First-principles data

Calculations on the (010) surface plane of InBa$_{2}$SbSe$_{5}$ (space group Cmc2$_{1}$, orthorhombic) (Se termination above Se) with r²SCAN+rVV10 yield a mean of the two principal surface stresses (tension positive) of 0.4 N/m. Calculations on the (110) surface plane of AsTe (space group Fm$\bar{3}$m, cubic) (AsTe termination above AsTe) with r²SCAN+rVV10 yield a mean of the two principal surface stresses (tension positive) of 0.4 N/m.